Q: What does rev-vdW-DF2 give for a 2D form of GeBiSbSe₄ (R3m) (2 layers)?
A: The average nearest-neighbor distance ⟨dNN⟩ is 2.812 Å, the out-of-plane distance between the outermost atoms is 23.73 Å and the mean interlayer d-spacing is 13.18 Å.

Q: What does DFT-PBEsol give for Ti₂CN (10-10) (R-3m) (5.2 Å film)?
A: The average nearest-neighbor distance ⟨dNN⟩ is 1.945 Å, the film thickness t from the outermost nuclear positions is 4.171 Å and the shortest nearest-neighbor distance is 1.917 Å.

Task: estimate the DFT-PBE result for the (100) surface of Sr2HfTiO6 (I4/m) (11.3 Å film).
Answer: average nearest-neighbor distance ⟨dNN⟩ 2.058 Å, film thickness t from the outermost nuclear positions 10.51 Å and shortest nearest-neighbor distance 1.771 Å

Task: estimate the DFT (LDA) result for YB₆ (111) (Pm-3m) (11.7 Å film).
Answer: average nearest-neighbor distance ⟨dNN⟩ 1.782 Å, film thickness t from the outermost nuclear positions 10.05 Å and shortest nearest-neighbor distance 1.593 Å

Task: estimate the PBE+D3(BJ) result for a sheet of 1T-SnSe2 (P-3m1) (4 layers).
Answer: average nearest-neighbor distance ⟨dNN⟩ 2.731 Å, out-of-plane distance between the outermost atoms 21.27 Å and mean interlayer d-spacing 6.024 Å

Q: What does DFT-PBEsol give for AlIn₂Sb₃ (100) (I-4m2) (9.1 Å film)?
A: The average nearest-neighbor distance ⟨dNN⟩ is 2.744 Å, the film thickness t from the outermost nuclear positions is 7.447 Å and the shortest nearest-neighbor distance is 2.654 Å.

Task: estimate the DFT-PBE result for Al₂CuTi (100) (Imm2) (5.5 Å film).
Answer: average nearest-neighbor distance ⟨dNN⟩ 2.579 Å, film thickness t from the outermost nuclear positions 4.706 Å and shortest nearest-neighbor distance 2.563 Å

Task: estimate the DFT-PBEsol result for a 2D form of ordered Sn₀.₂Ge₀.₈S₁.₄Se₀.₆.
Answer: average nearest-neighbor distance ⟨dNN⟩ 2.441 Å, out-of-plane distance between the outermost atoms 3.100 Å, a-axis length 3.503 Å, b 30.29 Å, average distance between Sn and its 6 nearest neighbours 2.545 Å and average distance between Ge and its 6 nearest neighbours 2.467 Å

Q: What does DFT-PBE give for the (110) surface of TaNbW3 (I4mm) (9.1 Å film)?
A: The average nearest-neighbor distance ⟨dNN⟩ is 2.711 Å, the film thickness t from the outermost nuclear positions is 6.845 Å and the shortest nearest-neighbor distance is 2.649 Å.

Task: estimate the DFT-PBEsol result for ZrSiC₂ (11-20) (P3m1) (6.6 Å film).
Answer: average nearest-neighbor distance ⟨dNN⟩ 1.934 Å, film thickness t from the outermost nuclear positions 5.020 Å and shortest nearest-neighbor distance 1.766 Å

Task: estimate the DFT-r2SCAN result for PdTe₂ (111) (Pa-3) (7.6 Å film).
Answer: average nearest-neighbor distance ⟨dNN⟩ 2.663 Å, film thickness t from the outermost nuclear positions 6.240 Å and shortest nearest-neighbor distance 2.623 Å

Q: What does DFT-PBE give for Cd₂MgO₃ (11-20) (P3m1) (3.5 Å film)?
A: The average nearest-neighbor distance ⟨dNN⟩ is 1.975 Å, the film thickness t from the outermost nuclear positions is 2.054 Å and the shortest nearest-neighbor distance is 1.868 Å.